Calculated properties

Ba$_{6}$Te$_{5}$S in C2/m was studied in r2SCAN+rVV10, where its elastic constant (C44) equals 28.1 GPa, its elastic constant (C55) equals 28.3 GPa, its elastic constant (C66) equals 20.4 GPa, its elastic constant (C15) equals -11.0 GPa, its elastic constant (C25) equals 10.9 GPa and its elastic constant (C35) equals -0.1 GPa.

CAS2 in P$\bar{1}$ was studied in r2SCAN, where its elastic constant (C24) equals 4.0 GPa, its elastic constant (C25) equals 7.1 GPa, its elastic constant (C26) equals 6.7 GPa, its elastic constant (C34) equals -7.6 GPa, its elastic constant (C35) equals 17.4 GPa and its elastic constant (C36) equals -6.6 GPa.